With r2SCAN meta-GGA, we obtain for Os2Ge3 (Pbcn) a calculated direct band gap of 0.90 eV and a calculated band gap including spin-orbit coupling of 0.78 eV.
Calculations on K3GdF6 (P21/c) with r2SCAN meta-GGA yield a B/G of 2.48, a longitudinal speed of sound of 3.86 km/s, a shear-wave speed cs of 1.98 km/s, an average speed of sound of 2.21 km/s, a TD of 248 K and a minimum lattice thermal conductivity κ_min of 0.61 W m-1 K-1.
Calculations on the Sc-Co-Ag compound Sc₄Co₂Ag (R3̄m, No. 166) with r2SCAN meta-GGA yield a modulus of rigidity (G) of 32.4 GPa, a Young's modulus (Y) of 85.2 GPa, a Poisson's ratio (μ) of 0.31, a crystallographic density Dx of 5.23 g/cm^3, a modulus of hydrostatic compression of 76.6 GPa and a universal anisotropic index of 1.1.
With r2SCAN meta-GGA, we obtain for Ag₆GeO₄(SO₄) (I4₁/amd, No. 141) a DOS at the Fermi level of 0.021 per eV per atom.
Calculations on the La-Ag-Zn compound LaAgZn₃ (Cmcm, No. 63) with r2SCAN meta-GGA yield a closest Zn–Zn contact distance of 2.54 Å, an Ag–Zn nearest-neighbor distance of 2.60 Å and a La–Zn nearest-neighbor distance of 3.22 Å.
With r2SCAN meta-GGA, we obtain for Cd₂P₆O₁₇ (P2₁/c, No. 14) a conduction-band density-of-states effective mass of 0.55 m0, a conduction-band effective DOS at room temperature of 1e+19 cm^-3, an energy separation to the next conduction band of 0.23 eV, an effective mass of holes of 5.8 m0, a mh* (DOS) of 7.6 m0 and an effective density of states in the valence band at room temperature of 5.2e+20 cm^-3.
Calculations on BeSiAsP (Cc, No. 9) with r2SCAN meta-GGA yield a ΔE(VB1–VB2) of 0.01 eV.
With r2SCAN meta-GGA, we obtain for Sc3PdPt2In3 (P-62m) a 450 nm reflectance of 47 %, a 550 nm reflectance of 57 %, a 633 nm reflectance of 57 % and a 650 nm reflectance of 57 %.
Calculations on the strontium yttrium copper oxide Sr₂YCu₃O₆ (P4/mmm, No. 123) with r2SCAN meta-GGA yield a conduction-band density-of-states effective mass of 2.2 m0, a conduction-band effective DOS at room temperature of 8e+19 cm^-3, a ΔE to next CB (same spin) of 0.00 eV, an effective mass of holes of 0.67 m0, a mh* (DOS) of 3.3 m0 and an effective density of states in the valence band at room temperature of 1.5e+20 cm^-3.
Calculations on La₂CuSbS₅ (Cmc2₁, No. 36) with r²SCAN shifted to the HSE06 gap yield a static refractive index n(0) of 3.18, an ε∞ of 10.1, a real refractive index (589 nm) of 3.12, a long-wavelength birefringence of 0.366, a birefringence value (Δn) at λ = 589 nm of 0.417 and a photon energy at which the direct absorption coefficient reaches 1 μm⁻¹ of 1.25 eV.
With r²SCAN+rVV10, we obtain for ZnPt(NH₃)₄(C₂O₄)₂·4H₂O (Immm, No. 71) a nitrogen electric field gradient (Vzz) of -2.24 ×10²¹ V/m², a N quadrupolar asymmetry parameter ηQ of 0.24, a magnitude of the N quadrupole coupling constant of 1.11 MHz, a highest nuclear quadrupole resonance frequency of nitrogen of 0.896 MHz, a zinc electric field gradient (Vzz) of 3.26 ×10²¹ V/m² and a Zn quadrupolar asymmetry parameter ηQ of 0.16.
Calculations on the Mg-Ag-Au compound MgAg₃Au₄ (I4/mmm, No. 139) with r2SCAN meta-GGA yield an Ag 4d PDOS at EF (states/eV/Ag atom) of 0.039 and an Au 5d PDOS at EF (states/eV/Au atom) of 0.082.
With r²SCAN+U, we obtain for Ni7(TeO3)6Cl2 (R-3) an average Bader charge of Ni of 1.35 e, an average Bader charge of Te of 2.32 e, an average Bader charge of Cl of -0.67 e and an average Bader charge of O of -1.22 e.
Calculations on the lithium manganese vanadium oxide LiMnVO₄ (Cmcm, No. 63) with r²SCAN+U yield a pressure derivative of the band gap of -50.3 meV/GPa, a calculated band-gap deformation potential dE_g/d ln V of 5.04 eV, a calculated logarithmic volume derivative of the minimum direct bandgap of 4.41 eV, a logarithmic derivative of the magnetic moment with respect to volume of 0.10 and a modulus of hydrostatic compression of 100 GPa.
Calculations on calcium peroxide (I4/mmm, No. 139) with r2SCAN meta-GGA yield an in-plane (ab) hole effective mass of 2.6 m0 and an effective mass of holes in the c direction of 1.7 m0.
With r²SCAN+rVV10, we obtain for the lead thulium selenide PbTm₂Se₄ (Pnma, No. 62) an average Bader volume of Pb of 25.0 Å3, an average Bader volume of Tm of 15.1 Å3 and an average Bader volume of Se of 32.6 Å3.
Calculations on the tantalum rhenium silicide TaReSi (P6̄2m, No. 189) with r2SCAN meta-GGA yield a Ta 5d PDOS at EF (states/eV/Ta atom) of 1.07, a Re 5d PDOS at EF (states/eV/Re atom) of 0.90 and a Si 3p PDOS at EF (states/eV/Si atom) of 0.093.
With r²SCAN+rVV10, we obtain for indium oxychloride (Pmmn, No. 59) an average Bader volume of In of 12.8 Å3, an average Bader volume of O of 14.0 Å3 and an average Bader volume of Cl of 31.3 Å3.
With r2SCAN meta-GGA, we obtain for the thallium technetium fluoride Tl₂TcF₆ (P3̄m1, No. 164) an average Bader volume of Tl of 26.8 Å3, an average Bader volume of Tc of 10.3 Å3 and an average Bader volume of F of 14.1 Å3.
Calculations on tetragonal Mn2B (I4/mcm) with r2SCAN meta-GGA yield an average Bader volume of Mn of 9.6 Å3 and an average Bader volume of B of 8.3 Å3.
Calculations on the yttrium nickel silicide YNiSi (P6̄m2, No. 187) with r2SCAN meta-GGA yield a 450 nm reflectance of 35 %, a 550 nm reflectance of 62 %, a 633 nm reflectance of 66 % and a 650 nm reflectance of 66 %.
With r2SCAN meta-GGA, we obtain for Sr₃Ag₂Fe₂O₅S₂ (I4/mmm, No. 139) a me* in the ab plane of 16 m0.
With r²SCAN+rVV10, we obtain for Ba2SiS4 (Ama2) a ΔE(VB1–VB2) of 0.07 eV.
With HSE06 hybrid DFT, we obtain for C₁₅H₈O₇S (P1̄, No. 2) a calculated Eg of 2.22 eV.